First-principles data

According to LAK on r²SCAN geometries, a Zn atom (bonded to 4 O; 3.38 Å from the defect) at an O vacancy holding one H (charge -1; as H on metal; the missing O was bonded to 2 In and 2 Ga; nearest metals Ga at 2.1 Å, In at 2.4 Å, Ga at 2.4 Å, In at 2.8 Å and In at 3.2 Å) in amorphous InGaZnO$_{4}$ cooled from the melt at 270 K/ps (remark: such values missed their lab check; a learned potential made the glass; it may ionize in a larger cell; metals trap two of the electrons, and in HSE06 such forms are almost never as stable as charge +1; includes a lasting rearrangement of the glass) has a quadrupole coupling C_Q of ⁶⁷Zn of 16.5 MHz.

At the HSE06 on r²SCAN geometries level, a Zn atom (bonded to 4 O; 3.56 Å from the defect) at an O vacancy holding two H (charge 0; as two H on metals; the missing O was bonded to 4 Zn; nearest metals Zn at 1.9 Å, Zn at 2.0 Å, Zn at 2.1 Å, Zn at 2.1 Å and Zn at 3.7 Å) in amorphous In-Ga-Zn-O (In:Ga:Zn = 1:1:4) (remark: such values missed their lab check; a learned potential made the glass; includes a lasting rearrangement of the glass) shows a quadrupole coupling C_Q of ⁶⁷Zn of 28.6 MHz.

At the DFT-r2SCAN level, a Zn atom (bonded to 4 O; 2.54 Å from the defect) at interstitial H (charge -1; as a hydroxyl; nearest metals Zn at 2.4 Å, Zn at 2.5 Å, Zn at 2.6 Å, Ga at 2.6 Å and Zn at 3.0 Å) in amorphous In-Ga-Zn oxide (In:Ga:Zn = 1:3:6) (remark: such values missed their lab check; a learned potential made the glass; metals trap two of the electrons, and in HSE06 such forms are almost never as stable as charge +1; includes a lasting rearrangement of the glass) shows a quadrupole coupling C_Q of ⁶⁷Zn of -22.3 MHz and a field-gradient asymmetry η of 0.41.

At the LAK on r²SCAN geometries level, a Zn atom (bonded to 4 O at 1.93 to 2.04 Å) (the lower in coupling of 2 such) in amorphous In-Ga-Zn-O (In:Ga:Zn = 5:1:3) (sample 3, generated by quenching, no defect introduced) (remark: such values missed their lab check; a learned potential made the glass) shows a quadrupole coupling C_Q of ⁶⁷Zn of -12.4 MHz.

At the HSE06 on r²SCAN geometries level, a Zn atom (bonded to 4 O at 1.95 to 2.01 Å) in amorphous In-Ga-Zn-O (In:Ga:Zn = 1:1:2) (sample 3, generated by quenching, no defect introduced) (remark: such values missed their lab check; a learned potential made the glass) shows a quadrupole coupling C_Q of ⁶⁷Zn of 14.4 MHz.

At the HSE06 on r²SCAN geometries level, a Zn atom (bonded to 5 O; 2.78 Å from the defect) at an O vacancy holding two H (charge +2; as one H on metal and a hydroxyl; the missing O was bonded to 4 In; nearest metals In at 2.0 Å, In at 2.3 Å, In at 2.4 Å, In at 2.7 Å and In at 3.6 Å) in amorphous In-Ga-Zn-O (In:Ga:Zn = 2:1:1) (remark: such values missed their lab check; a learned potential made the glass) shows a quadrupole coupling C_Q of ⁶⁷Zn of 14.0 MHz.

According to DFT-r2SCAN, a Zn atom (bonded to 4 O; 3.91 Å from the defect) at an O vacancy holding one H (charge -1; as H on metal; the missing O was bonded to 3 In and 1 Ga; nearest metals Ga at 1.6 Å, In at 2.2 Å, In at 2.4 Å, In at 2.5 Å and Ga at 3.4 Å) in amorphous In-Ga-Zn-O (In:Ga:Zn = 2:1:2) (remark: such values missed their lab check; a learned potential made the glass; it may ionize in a larger cell; metals trap two of the electrons, and in HSE06 such forms are almost never as stable as charge +1; includes a lasting rearrangement of the glass) has a quadrupole coupling C_Q of ⁶⁷Zn of 19.3 MHz and a field-gradient asymmetry η of 0.82.

At the LAK on r²SCAN geometries level, a Zn atom (bonded to 4 O; to 5 O without the defect; 3.61 Å from the defect) at an O vacancy holding one H (charge -1; as H on metal; the missing O was bonded to 2 In, 1 Ga and 1 Zn; nearest metals Zn at 1.9 Å, Ga at 2.0 Å, In at 2.1 Å, In at 2.4 Å and Ga at 3.4 Å) in amorphous In-Ga-Zn-O (In:Ga:Zn = 3:1:2) (remark: such values missed their lab check; a learned potential made the glass; it may ionize in a larger cell; metals trap two of the electrons, and in HSE06 such forms are almost never as stable as charge +1) shows a quadrupole coupling C_Q of ⁶⁷Zn of 19.2 MHz.